Simulation summary

HSE06 on r²SCAN geometries gives an O atom (bonded to 1 In, 1 Ga and 2 Zn; 3.52 Å from the defect) at an O vacancy holding one H (charge +1; as H on metal; the missing O was bonded to 1 In, 1 Ga and 1 Zn; nearest metals In at 2.1 Å, Zn at 2.4 Å, Ga at 3.3 Å, In at 3.5 Å and Zn at 3.7 Å) in amorphous InGaZnO4 of low density (5.24 g/cm³) (remark: such values missed their lab check; a learned potential made the glass; includes a lasting rearrangement of the glass) a quadrupole coupling C_Q of ¹⁷O of 2.73 MHz.